DFT results

The band of the symmetric N-C stretch of CH3 bonded to N (3 modes per cell) at the reacting site after the step Hf-O-H* + Hf(NMe2)4 → Hf-O-Hf(NMe2)3* + HNMe2 (earlier: HfCl4 binds at O-H and loses Cl as HCl, then H2O replaces the grafted group's Cl with OH, releasing HCl (three times)) on α-cristobalite SiO2(101) with 4.9 single silanols per nm² (1.6 nm² cell) was studied in r²SCAN+rVV10 (remark: such values missed their lab check in r2SCAN+rVV10; the product may have lower forms), where its harmonic wavenumber (intensity-weighted mean) equals 979 cm-1 and its harmonic wavenumber with D in place of H equals 843 cm-1. A Hf atom (in C4H12HfN2; bonded to 2 N, and to 4 O of the surface) of the adsorbed product of the step O-H* + O-Hf(NMe2)3* → (O)2Hf(NMe2)2* + HNMe2 (earlier: Hf(NMe2)4 binds at O-H and loses NMe2 as HNMe2) on HfO2 (amorphous, 6.7 surface OH per nm²) (areal coverage of 0.84 per square nanometer) was studied in r²SCAN ΔSCF on r²SCAN+rVV10 geometries (remark: its lab check passed, but had no case like this; one small patch, and a learned potential made the glass; the product may have lower forms; less sure for a transition metal in a compound), where its core-level Hf 4f7/2 binding-energy shift (relative to the substrate's own line) equals -0.28 eV, its initial-state part of the Hf 4f7/2 shift (relative to the substrate's own line) equals -0.42 eV and its final-state (screening) part of the Hf 4f7/2 shift (relative to the substrate's own line) equals 0.14 eV.